Simulation summary

Q: What does DD-PBE0 give for an H interstitial in amorphous In-Ga-Sn-Zn-O with atomic ratio In:Ga:Sn:Zn = 2:1:1:2 (site mean) (remark: a learned potential made the glass; not checked against measurements)?
A: The lowest single-step proton hopping barrier between O atoms, charge state +1 is 0.76 eV.